First-principles data

Mg2Sc2Si2O (I4/mmm, #139)
functional: r2SCAN
theoretical density: 2.768 g cm⁻³
mean distance to the closest neighbouring atom: 2.390 Å
lattice parameter a: 4.215 Å
c-axis lattice parameter: 14.23 Å
first-shell ⟨d⟩ at the Mg site: 2.534 Å

KYF4 (P4/mmm)
functional: r2SCAN
theoretical density: 3.731 g cm⁻³
mean distance to the closest neighbouring atom: 2.354 Å
lattice parameter a: 3.837 Å
c-axis lattice parameter: 6.165 Å
mean bond length between the K site and its 8 nearest neighbours: 2.647 Å
observed: KYF4 (phase not stated): density 3.6 g/cm³

In2AlGaS2Te2 (Pm, #6)
functional: PBEsol
theoretical density: 5.303 g cm⁻³
mean distance to the closest neighbouring atom: 2.547 Å
lattice parameter a: 4.635 Å
cell parameter along the b axis: 4.059 Å
c-axis lattice parameter: 10.75 Å
cell angle beta (conventional cell): 90.96 degrees

K2Ag2SeTe (P-6m2, #187)
functional: r2SCAN
theoretical density: 4.687 g cm⁻³
mean distance to the closest neighbouring atom: 2.971 Å
lattice parameter a: 4.681 Å
c-axis lattice parameter: 9.346 Å
mean bond length between the K site and its 12 nearest neighbours: 3.573 Å

Ag2GaAlO4 (Pmma, #51)
functional: r2SCAN
theoretical density: 6.800 g cm⁻³
mean distance to the closest neighbouring atom: 1.976 Å
lattice parameter a: 12.34 Å
cell parameter along the b axis: 2.930 Å
c-axis lattice parameter: 5.086 Å
mean bond length between the Ag site and its 2 nearest neighbours: 2.106 Å

MnGa2In6 (P-62m)
functional: r2SCAN
theoretical density: 7.076 g cm⁻³
mean distance to the closest neighbouring atom: 2.864 Å
lattice parameter a: 7.653 Å
c-axis lattice parameter: 4.087 Å
first-shell ⟨d⟩ at the In site: 3.254 Å

NbNi (P2_1/m, #11)
functional: PBEsol
theoretical density: 9.099 g cm⁻³
mean distance to the closest neighbouring atom: 2.556 Å
lattice parameter a: 2.695 Å
cell parameter along the b axis: 4.335 Å
c-axis lattice parameter: 4.753 Å
cell angle beta (conventional cell): 94.60 degrees

TiMg (P4/nmm)
functional: r2SCAN
theoretical density: 3.082 g cm⁻³
mean distance to the closest neighbouring atom: 2.848 Å
lattice parameter a: 2.883 Å
c-axis lattice parameter: 9.357 Å
mean bond length between the Mg site and its 12 nearest neighbours: 3.102 Å

BaScSe2 (R-3m, #166)
functional: r2SCAN
theoretical density: 5.266 g cm⁻³
mean distance to the closest neighbouring atom: 2.903 Å
lattice parameter a: 4.137 Å
c-axis lattice parameter: 21.71 Å
mean bond length between the Ba site and its 6 nearest neighbours: 3.223 Å

Y4As3S (Cmmm, #65)
functional: r2SCAN
theoretical density: 5.336 g cm⁻³
mean distance to the closest neighbouring atom: 2.873 Å
lattice parameter a: 8.137 Å
cell parameter along the b axis: 11.50 Å
c-axis lattice parameter: 4.073 Å
average nearest-neighbor distance around Y (CN = 6): 2.878 Å

NaCuGaBO4 (I-4, #82)
functional: r2SCAN
theoretical density: 4.779 g cm⁻³
mean distance to the closest neighbouring atom: 1.714 Å
lattice parameter a: 4.769 Å
c-axis lattice parameter: 7.060 Å
mean bond length between the Na site and its 4 nearest neighbours: 2.315 Å

Sb3AlSe2S2Te2 (Cm)
functional: r2SCAN+D3(BJ)
theoretical density: 5.224 g cm⁻³
mean distance to the closest neighbouring atom: 2.603 Å
lattice parameter a: 19.78 Å
cell parameter along the b axis: 4.002 Å
c-axis lattice parameter: 6.991 Å
cell angle beta (conventional cell): 92.42 degrees